| Compound | Case | Theory | Remark | non-local van der Waals contribution to the adsorption energy [eV] |
|---|---|---|---|---|
| F2 adsorbed on bare monoclinic HfO2(001) | coverage 0.95 per nm², reacted: split into 2 × F (on Hf), 1 F-F bond opened | r2SCAN+rVV10 | the surface is metastable, as it has a lower form | -0.19 |